DFT results

Compound & Space group & Case & Functional & Remark & Electron affinity [eV] \\
\hline
α-ZrI2 & P21/m & sheet, 4 layers & HSE06+D3 & - & 3.61 \\
BaHfSe3 & Cmcm & (010) surface, 10.7 Å film & optB88-vdW & - & 3.82 \\
RbLaS2 & R-3m & (11-20) surface, 8.5 Å film & r2SCAN & - & 1.56 \\
Cs$_3$H$_2$F (100) surface & I4/mmm & 4.3 Å thin film & r2SCAN & - & 0.32 \\
ZnAs$_2$ (001) surface & P4$_3$2$_1$2 & 19.3 Å thin film & SCAN+rVV10 & - & 3.63 \\
Hf$_3$Lu$_4$O$_{12}$ (010) surface & P-1 & 12.1 Å thin film & r2SCAN & - & 2.08 \\
AlIn$_2$NP$_2$ (010) surface & Imm2 & 3.9 Å thin film & LDA & - & 4.00 \\
RbKNaSb & P-3m1 & (10-10) surface, 4.9 Å film & HSE06 & - & 1.32 \\
PtCs$_4$O$_4$ (100) surface & I4/m & 8.5 Å thin film & PBEsol & - & 1.95 \\
ordered In$_{0.6}$Al$_{0.4}$P$_{0.4}$As$_{0.6}$ (100) surface & Imm2 & 8.2 Å thin film & HISS & - & 3.80 \\
CaBiO2I & I4mm & (100) surface, 4.0 Å film & PBEsol & - & 3.15 \\
MnPt3O8 & - & neutral Pt vacancy in a sheet, 36-atom cell & PBEsol & not the ground state & 7.11 \\
ZnNiY$_2$O$_6$ (11-20) surface & R-3 & 10.9 Å thin film & LDA & - & 5.99 \\
ordered ZnS$_{0.2}$Se$_{0.6}$Te$_{0.2}$ (11-20) surface & R3m & 6.0 Å thin film & GAM & - & 3.60 \\
AgYS$_2$ & - & thin (001)-oriented layer, thickness: approx. 12 Å, indexing: ordered cell & HSE06 & - & 3.21 \\
RhZnF$_6$ (10-10) surface & R-3 & 4.3 Å thin film & r2SCAN & - & 8.80 \\
InScTe$_3$ & Cmc2$_1$ & freestanding sheet, 2 layers thick & HLE17 & - & 5.68 \\
ordered InSe$_{0.5}$S$_{0.5}$ & - & freestanding sheet & r2SCAN+D3(BJ)-ATM & - & 4.27 \\
BiSbTe$_3$ & R3m & freestanding sheet, 1 monolayer & PBEsol+D3 & - & 4.46 \\
AgYOSe (11-20) surface & R-3m & 7.9 Å thin film & HSE06 & - & 3.58 \\
GaNi$_2$AgF$_8$ (010) surface & Cmmm & 10.1 Å thin film & HSE06 & - & 3.96 \\
SnHgTl$_2$Te$_4$ (100) surface & I-42m & 8.4 Å thin film & mBEEF & - & 4.37 \\
ordered Cd$_{0.8}$Zn$_{0.2}$S$_{0.8}$Te$_{0.2}$ (100) surface & I-4m2 & 6.2 Å thin film & HSE06 & - & 3.69 \\
AlCrSe$_3$ & Cmc2$_1$ & freestanding sheet, 1 monolayer & vdW-DF-cx & - & 5.10 \\